DFT results

r²SCAN gives Mg-substituted SiGe (F-43m, Si-site dopant fraction 6.25%, dopant concentration 1.5×10²¹ cm⁻³) (ordered alloy, periodic array of neutral dopants, at the undoped r2SCAN lattice, site symmetry -43m) (remark: not checked against measurements; the moment in the relaxation may come from a coarse k-mesh) a total magnetic moment per dopant of 0.86 μ_B.